Computed values

Q: What does r2SCAN+SOC give for zinc replacing silicon (Zn_Si) (next to 1 Ge, 4 Mo, 4 Si and 1 W) in Ge3MoSi3W2 [Fmm2] (1 in every 12 substituted)?
A: The near-Fermi-level density of states (DOS, window half-width ≈ 0.4 eV) is 0.229 states/eV per atom.

Task: estimate the r2SCAN result for AgCu2InO8P2 [C2/m] (remark: doubtful).
Answer: harmonic average of the effective mass of holes over crystal directions 4.781 m_0

Q: What does r2SCAN give for the tetragonal scheelite bismuth vanadium tetraoxide (101) surface [I4_1/a] (14.0 Å thick)?
A: The surface formation energy is 0.42 J m-2.

Task: estimate the r2SCAN result for beryllium replacing silicon (Be_Si) in AlCo2Si2 [P-3m1] (with 8.33% beryllium).
Answer: near-Fermi-level density of states (DOS, window half-width ≈ 0.4 eV) 0.415 states/eV per atom

Q: What does LDA give for neutral oxygen at an interstitial site (O_i) in AlC4TaTi6 [P-6m2] (supercell size: 48 atoms)?
A: The near-Fermi-level density of states (DOS, window half-width ≈ 0.4 eV) is 0.442 states/eV per atom.

Q: What does PBEsol give for Y substituting for Sc in ScNi4As2 [P42/mnm] (1 in 4)?
A: The substitutional energy is -0.28 eV.

In the lab, Ag (Fm-3m) shows a mean surface energy of 1.14 J/m² (crystal-vapor).
Q: What does HSE06 give for the 4H hexagonal metallic silver (10-11) surface (11.4 Å thick) (remark: doubtful: it includes the strain energy of another functional's geometry)?
A: The surface formation energy is 0.83 J m-2.

Q: What does r2SCAN+D3(BJ) give for a 2D slab of GaIn3Se2Te2 [Pm] (2 monolayers) (remark: doubtful)?
A: The ionization potential (IP) is 5.59 eV.

Q: What does PBEsol give for W3Ag2 [C2/m]?
A: The separation of the closest pair of atoms is 2.647 Å.

Task: estimate the PBEsol result for the Al3As2InSb2 (11-20) surface [R3m] (10.6 Å thick).
Answer: ionization potential (IP) 4.95 eV

Task: estimate the r2SCAN result for the CuInLu (10-10) surface [P-62m] (12.6 Å thick).
Answer: surface formation energy 1.54 J m-2

Task: estimate the PBEsol result for the CoTi5 (10-10) surface [P6_3/mmc] (4.7 Å thick).
Answer: surface formation energy 1.93 J m-2

Q: What does r2SCAN give for antimony replacing selenium (Sb_Se) (5-fold site) in Fe2KRbSe4 [C2] (1 in every 16 substituted)?
A: The cell spin magnetic moment is 1 Bohr magnetons and the maximum site-projected spin moment is 3.426 Bohr magnetons.

Task: estimate the r2SCAN result for the GeMo5Nb6 (001) surface [Immm] (13.5 Å thick).
Answer: WF 4.73 eV

Q: What does r2SCAN give for tin replacing cobalt (Sn_Co) in Co3Si [P6_3/mmc] (1 in every 18 substituted)?
A: The substitutional energy is 1.99 eV.

Task: estimate the HSE06 result for a neutral germanium vacancy defect (Vac_Ge) (site 1 of 2) in Ge3Se2TeY6 [C2/m] (supercell size: 36 atoms).
Answer: near-Fermi-level density of states (DOS, window half-width ≈ 0.4 eV) 0.167 states/eV per atom

Task: estimate the rev-vdW-DF2 result for a sheet of TeS2 [C2] (1 layer) (remark: doubtful: it relaxed to a cell whose proportions differ from the given one's by over 8%).
Answer: electron effective mass m* 0.43 m_0

Task: estimate the PBEsol result for the Co2Mn3 (001) surface [C2/c] (5.8 Å thick) (remark: doubtful).
Answer: near-Fermi-level density of states (DOS, window half-width ≈ 0.2 eV) 1.353 states/eV per atom, spin polarisation in the vicinity of the Fermi level -12.57 % and maximum site-projected spin moment 3.161 Bohr magnetons

Q: What does r2SCAN give for a neutral zirconium vacancy defect (Vac_Zr) (site 1 of 2) in Cr2N5Zr3 [C2/m] (supercell size: 30 atoms)?
A: The near-Fermi-level density of states (DOS, window half-width ≈ 0.4 eV) is 0.248 states/eV per atom, the spin polarisation in the vicinity of the Fermi level is -9.13 %, the cell spin magnetic moment is 13.49 Bohr magnetons and the maximum site-projected spin moment is 2.440 Bohr magnetons.

Q: What does LDA give for the Br4InK3 (100) surface [I4/mmm] (13.1 Å thick)?
A: The calculated lowest direct band-gap energy E_dir is 2.935 eV.

Q: What does HSE12 give for Ge4HfMo11 [Immm] (near configuration)?
A: The near-Fermi-level density of states (DOS, window half-width ≈ 0.4 eV) is 0.370 states/eV per atom.

Task: estimate the HSE06 result for Co2Ti2Y [I4/mmm].
Answer: calculated band-gap energy 0.00 eV

Task: estimate the SevenNet-0 (machine-learned potential) result for CoMoRu5Ta [I4mm].
Answer: bulk modulus K 260 GPa

Task: estimate the HSE06 result for the MoSiTi (10-10) surface [P-62m] (11.9 Å thick).
Answer: calculated band-gap energy 0.00 eV

Q: What does PBEsol+DMFT give for a neutral In interstitial in MoZnInF6 [P312] (27-atom cell)?
A: The maximum PM-phase persistent d-shell moment is 2.874 Bohr magnetons and the largest instantaneous d-electron local moment is 2.963 Bohr magnetons.

Q: What does HISS give for the AgCu5 (110) surface [P4/mmm] (7.5 Å thick)?
A: The calculated band-gap energy is 0.00 eV.

Task: estimate the PBEsol result for a neutral antimony vacancy defect (Vac_Sb) in Al3Ga2P3Sb2 [Imm2] (supercell size: 30 atoms) (remark: doubtful: it relaxed to a cell whose proportions differ from the given one's by over 8%).
Answer: calculated HOMO-LUMO gap 0.000 eV

Task: estimate the r2SCAN+D3(BJ)-ATM result for neutral oxygen at an interstitial site (O_i) in S10Ti4Zr [P-3m1] (relative to the pure elements, supercell of 45 atoms).
Answer: energy of formation -0.91 eV

Q: What does r2SCAN give for Ga substituting for Si in SiO2 [I-42d] (1 in 16)?
A: The cell length a is 4.976 Å, the c-axis lattice parameter is 7.366 Å, the ⟨dNN⟩ (dopant site, 4-fold coordination) is 1.813 Å and the relative change in volume per atom is 1.814 %.

Q: What does HSE06 give for the Br2INa (11-20) surface [P6_3/mmc] (11.5 Å thick)?
A: The ionization potential (IP) is 6.68 eV.

Task: estimate the r2SCAN result for V substituting for Mn in MnFeCo3Ni3 [Pmmm] (1 in 4) (remark: doubtful).
Answer: substitutional energy 0.03 eV

Task: estimate the PBEsol result for the Cu6NiPt5 (001) surface [Immm] (17.1 Å thick).
Answer: WF 5.39 eV